DFT results

surface-fluorinated β-Ga2O3(010), 11.6 F nm⁻², reaction Ga(acnac)* + F* + Hacnac(g) → Ga(acnac)2* + HF(g) (acnac = 4-iminopent-2-en-2-olate) at a top Ga atom (originally bonded to 3 F and 2 O), cell area 1.37 nm² by r²SCAN+rVV10 (remark: not checked against measurements; a state may be metastable; the surface is metastable, as it has a lower form) -> reaction energy ΔE for taking up the ligand -0.34 eV
an O vacancy near the interface of amorphous HfO2 on amorphous InGaZn4O7, 2.7 Å into the amorphous InGaZn4O7 from interface 1, total charge 0, reaction: the O vacancy + H2 → 2 H on its cations by HSE06 (remark: one path at one site in one model; may include a change elsewhere in the stack; not checked against measurements) -> reverse barrier 1.38 eV